Formula	Space group	Case	Method	Result
AlAsTi	Fdd2	(001) plane strained biaxially by +2.4%	r2SCAN meta-GGA	longest Ti–X distance (X = first-shell neighbor) 2.952 Å; relative change in the (001) interplanar spacing -0.647 %
Co2Ni2Si5Ti3	Pmm2	(001) plane strained biaxially by +3%	DFT (PBE)	longest Ti–X distance (X = first-shell neighbor) 2.966 Å; relative change in the (001) interplanar spacing -2.729 %
Ti2SiGe	Pmmm	+1.6% uniaxial strain along [100]	DFT (PBEsol)	longest Ti–X distance (X = first-shell neighbor) 2.854 Å; average Poisson strain -0.737 %
ordered Hf0.5Ti0.5O2	P2_1	uniaxially strained by +0.5% along [100]	DFT (PBE)	longest Ti–X distance (X = first-shell neighbor) 2.254 Å; average Poisson strain -0.119 %
Ba3ZrTi2O9	Amm2	+1% biaxial strain in the (001) plane	r2SCAN meta-GGA	longest Ti–X distance (X = first-shell neighbor) 2.118 Å; relative change in the (001) interplanar spacing -0.483 %
Al2TiO5	Cmc21	+3% uniaxial strain along [010]	DFT (PBEsol)	longest Ti–X distance (X = first-shell neighbor) 2.185 Å; average Poisson strain -0.732 %
titanium(III) oxide chloride (TiOCl)	Pmmn	(001) plane strained biaxially by +1.5%	r2SCAN+D3(BJ)	longest Ti–X distance (X = first-shell neighbor) 2.046 Å; relative change in the (001) interplanar spacing -1.325 %
NbSi4Ti	Amm2	-	DFT (PBEsol)	longest Ti–X distance (X = first-shell neighbor) 2.773 Å